First-principles data

When an Ir interstitial (Ir<sub>i</sub>) in β-Si<sub>3</sub>N<sub>4</sub> (charge -2, spin 1/2, about C3h symmetry) is calculated with DD-PBE0 on HSE06 geometries (remark: this charge is never the stable one), the total iridium spin population is 0.36 electrons, the total nitrogen spin population is 0.48 electrons and the total silicon spin population is 0.16 electrons.